First-principles data

Formula; Symmetry; Functional; Remark; Compression modulus [GPa]
Cr2Ga; I4/mmm; PET-OMat-S (machine-learned potential); -; 131
CoAuBi3; P21/m; PBEsol; -; 63
NaLi3TiS4; P-43m; PET-MAD-S 1.6 (machine-learned potential); -; 24
BeIn2SiN4; I-42m; SevenNet-0 (machine-learned potential); -; 149
Al3As3Si3SeS2; P31m; PBEsol+D3(BJ); -; 42
Sr2Sc; R-3m; PBEsol; -; 18
V2Al5Zn; Cmmm; PBEsol; -; 128
CdHg6Se5Te2; R3m; SevenNet-l3i5 (machine-learned potential); -; 39
TiW2Ru5Al2; P4/mmm; PBEsol; -; 261
Ti3CoRh2; P4/mmm; PBEsol; -; 199
LaSc3; P-6m2; PBEsol; -; 47
AgIn3As2S2; P-4m2; LDA; -; 63
Mo2Rh3Ni; P-6m2; PET-OMat-S (machine-learned potential); -; 226
Tl2PbI3Cl; Cm; SevenNet-0 (machine-learned potential); doubtful: it relaxed to a cell whose proportions differ from the given one's by over 8%; 10
TiNb3C2N2; P4/mmm; PET-OMat-S (machine-learned potential); -; 279
MgTi3N; Pm-3m; r2SCAN; -; 149
TaMo4CN4; P3m1; SevenNet-0 (machine-learned potential); -; 334
Mg2CrSO8; Amm2; LDA; -; 75
HfNiTi2Si4; Pm; PET-OMat-S (machine-learned potential); -; 115
GaAlNAs; P-4m2; PET-OMat-S (machine-learned potential); -; 98
NbNi2Zn; P4/mmm; PBEsol; -; 189
Sn4AsSbBr2; P2/m; PET-OMat-S (machine-learned potential); -; 35
CdHg2S2Se; R3m; PET-OMAD-S (machine-learned potential); -; 55
RuPb2; I4/mcm; SevenNet-l3i5 (machine-learned potential); -; 84
In4NPAs2; P-42m; PET-MAD-S 1.6 (machine-learned potential); -; 72
anti-CdI2-type Ti2O; P-3m1; PET-OMAD-S (machine-learned potential); -; 180
TaSn2S2Se4; P3m1; rVV10; -; 37
chalcopyrite ZnSiSb2; -; PBEsol; -; 57
Ir4As4TeSe3; R3; PBEsol; -; 169
BeHg2Zn2Te5; R3m; PET-OMat-S (machine-learned potential); -; 40
Cu3AgGe2Se2Te4; P1; PET-OMat-S (machine-learned potential); -; 48
MgCd3SSe3; R3m; PBEsol; -; 53